Simulation summary

Experiment gives Ca3WO6 (P21/c) a formation enthalpy of -2933 kJ/mol (298 K). With r2SCAN+U, we obtain for Ca3WO6 (space group R3) an enthalpy of formation of -3.03 eV/atom.
With r2SCAN, we obtain for MnSi3C2N2 (space group #115) an enthalpy of formation of -0.63 eV/atom.